We ran PET-MAD-S 1.6 (machine-learned potential) on vacancy-ordered double perovskite cesium hexachloroplumbate(IV) and found that its formation energy per atom is -1.63 eV/atom.
When Ga4GeSb2Te [No. 121] is calculated with MS0, the formation energy per atom is -0.15 eV/atom.
We ran hybrid DFT (HSE06) on PbGe4Si [P3m1] (remark: doubtful: it includes the strain energy of another functional's geometry) and found that its formation energy per atom is 0.18 eV/atom.
We ran r²SCAN+D3(BJ)-ATM+SOC on HfWSi2 [No. 44] and found that its formation energy per atom is -0.19 eV/atom.
We ran hybrid DFT (HSE06) on BiSc2O2 [No. 139] and found that its formation energy per atom is -2.72 eV/atom.
We ran PET-OMat-S+D3(BJ) (machine-learned potential) on ordered BiSeI0.75Br0.25 [No. 8] and found that its formation energy per atom is -0.60 eV/atom.
We ran DFT (r2SCAN) on ordered In0.2Ga0.6Al0.2As [No. 160] and found that its formation energy per atom is -0.46 eV/atom.
We ran DFT (LDA) on yttrium niobate [No. 12] (remark: doubtful: it includes the strain energy of another functional's geometry) and found that its formation energy per atom is -3.48 eV/atom.
When VNb4Ge [No. 38] is calculated with DFT (PBEsol), the formation energy per atom is -0.16 eV/atom.
We ran DFT (r2SCAN) on AlIn5P4As2 [No. 156] and found that its formation energy per atom is -0.41 eV/atom.
When ZnCu2SiSTe3 [No. 8] is calculated with DFT (r2SCAN), the formation energy per atom is -0.31 eV/atom.
We ran AM05 on Zr4TiNb3Ge4 [I-42m] and found that its formation energy per atom is -0.76 eV/atom.
We ran DFT (PBEsol) on MnHf3P4 [No. 156] and found that its formation energy per atom is -1.15 eV/atom.
When Nb3HfCN3 [No. 156] is calculated with hybrid DFT (HSE06) (remark: doubtful: it includes the strain energy of another functional's geometry), the formation energy per atom is -1.20 eV/atom.
We ran hybrid DFT (HSE06) on Pb2SrRb2Se4 [No. 12] and found that its formation energy per atom is -1.16 eV/atom.
When Bi2MgO6 [No. 162] is calculated with DFT (PBEsol), the formation energy per atom is -1.22 eV/atom.
When vanadium ditelluride [No. 164] is calculated with rVV10, the formation energy per atom is -0.24 eV/atom.
When Zr3Hf3As3P2N [No. 8] is calculated with optB86b-vdW (remark: doubtful: it includes the strain energy of another functional's geometry), the formation energy per atom is -1.30 eV/atom.
We ran WC on InHg2CuS4 [No. 8] (remark: doubtful: it includes the strain energy of another functional's geometry) and found that its formation energy per atom is -0.34 eV/atom.
We ran DFT (PBEsol) on ordered PbS0.8Se0.2 [No. 160] and found that its formation energy per atom is -0.42 eV/atom.
We ran DFT (LDA) on ordered Cs0.5K0.5O [No. 15] (remark: doubtful: it includes the strain energy of another functional's geometry) and found that its formation energy per atom is -1.34 eV/atom.
When Ga2IBr [C2/m] is calculated with DFT (LDA) (remark: doubtful: it includes the strain energy of another functional's geometry), the formation energy per atom is -0.59 eV/atom.
When ScCuGeS4 [No. 82] is calculated with DFT (LDA), the formation energy per atom is -0.89 eV/atom.
We ran DFT (LDA) on ZrPtS3Te [P3m1] (remark: doubtful: it includes the strain energy of another functional's geometry) and found that its formation energy per atom is -0.88 eV/atom.
We ran DFT (r2SCAN) on AlAgSiS4 [No. 82] and found that its formation energy per atom is -0.86 eV/atom.
When AgRb2Cl7 [No. 139] is calculated with TM, the formation energy per atom is -1.04 eV/atom.
When Ga6RhSr [No. 123] is calculated with r²SCAN+SOC, the formation energy per atom is -0.50 eV/atom.
When SnCaN2 [No. 122] is calculated with DFT (PBEsol), the formation energy per atom is -0.54 eV/atom.
We ran DFT (PBEsol) on Al6InN7 [No. 160] and found that its formation energy per atom is -1.19 eV/atom.
When ZnCd4Mg2S7 [No. 160] is calculated with PET-MAD-S 1.6+D3(BJ) (machine-learned potential), the formation energy per atom is -1.12 eV/atom.
When ordered Cs0.25Rb0.25Li0.5Br [No. 38] is calculated with DFT (r2SCAN), the formation energy per atom is -1.98 eV/atom.
We ran DFT (PBEsol) on Na2CsGd3S6 [No. 12] and found that its formation energy per atom is -1.83 eV/atom.